Computed values

When orthorhombic Zn3IrHf4 (#47) is calculated with PET-MAD-S 1.6 (machine-learned potential), the Voigt–Reuss–Hill shear modulus is 22.70 GPa, the VRH Young's modulus is 64.32 GPa, the Hill-averaged Poisson ratio is 0.417, the longitudinal sound speed in the polycrystalline material is 3.490 km s⁻¹, the S-wave velocity of the polycrystalline material is 1.318 km s⁻¹ and the Debye temperature from elastic wave velocities is 171.5 K.

We ran SevenNet-0 (machine-learned potential) on LiTaTe2 (P63/mmc) and found that its Voigt–Reuss–Hill shear modulus is 18.46 GPa, its VRH Young's modulus is 49.35 GPa, its C11 is 76.98 GPa, its C12 is 44.04 GPa, its C13 is 34.62 GPa and its C33 is 73.90 GPa.

We ran Stillinger-Weber (force field) on triclinic HgZnCd4S6 (#1) and found that its Voigt–Reuss–Hill shear modulus is 35.66 GPa, its VRH Young's modulus is 90.30 GPa, its Hill-averaged Poisson ratio is 0.266, its longitudinal sound speed in the polycrystalline material is 4.623 km s⁻¹, its S-wave velocity of the polycrystalline material is 2.610 km s⁻¹ and its Debye temperature from elastic wave velocities is 299.7 K.

We ran MACE-MPA-0 (machine-learned potential) on orthorhombic SnCaSb2O8 (#65) and found that its Voigt–Reuss–Hill shear modulus is 74.41 GPa, its VRH Young's modulus is 190.5 GPa, its Hill-averaged Poisson ratio is 0.280, its longitudinal sound speed in the polycrystalline material is 6.541 km s⁻¹, its S-wave velocity of the polycrystalline material is 3.615 km s⁻¹ and its Debye temperature from elastic wave velocities is 511.5 K.

When SnClI (Pnma) is calculated with DFT-LDA, the Voigt–Reuss–Hill shear modulus is 13.20 GPa, the VRH Young's modulus is 32.93 GPa and the Hill-averaged Poisson ratio is 0.247.

When monoclinic MoW3Se4Te4 (#8) is calculated with MACE-MPA-0+D3(BJ) (machine-learned potential), the Voigt–Reuss–Hill shear modulus is 29.62 GPa, the VRH Young's modulus is 75.97 GPa and the Hill-averaged Poisson ratio is 0.282.

We ran PET-OMat-S+D3(BJ) (machine-learned potential) on Hf3PtS2Se6 (P2/m) and found that its Voigt–Reuss–Hill shear modulus is 27.27 GPa, its VRH Young's modulus is 66.81 GPa and its Hill-averaged Poisson ratio is 0.225.

When monoclinic CdPb3SeTe3 (#8) is calculated with PET-OMat-S (machine-learned potential), the Voigt–Reuss–Hill shear modulus is 12.14 GPa, the VRH Young's modulus is 32.30 GPa, the Hill-averaged Poisson ratio is 0.330, the longitudinal sound speed in the polycrystalline material is 2.519 km s⁻¹, the S-wave velocity of the polycrystalline material is 1.268 km s⁻¹ and the Debye temperature from elastic wave velocities is 132.2 K.

When CSi4 (I41/amd) is calculated with GFN1-xTB (tight binding), the Voigt–Reuss–Hill shear modulus is 60.55 GPa, the VRH Young's modulus is 155.3 GPa, the C11 is 209.1 GPa, the C12 is 65.34 GPa, the C13 is 87.44 GPa and the C33 is 175.1 GPa.

We ran PET-OMat-S (machine-learned potential) on trigonal MoNb2Ta3C6 (#156) and found that its Voigt–Reuss–Hill shear modulus is 169.8 GPa, its VRH Young's modulus is 429.5 GPa, its C11 is 517.9 GPa, its C12 is 181.8 GPa, its C13 is 214.5 GPa and its C33 is 484.8 GPa.

When trigonal CrNb3C2N2 (#156) is calculated with PET-OMat-S (machine-learned potential), the Voigt–Reuss–Hill shear modulus is 99.70 GPa, the VRH Young's modulus is 264.6 GPa, the C11 is 452.8 GPa, the C12 is 168.0 GPa, the C13 is 141.8 GPa and the C33 is 485.7 GPa.

When trigonal Bi2Zn2KCs (#164) is calculated with DFT (PBEsol), the Voigt–Reuss–Hill shear modulus is 14.00 GPa, the VRH Young's modulus is 34.83 GPa, the C11 is 61.41 GPa, the C12 is 26.01 GPa, the C13 is 6.89 GPa and the C33 is 26.89 GPa.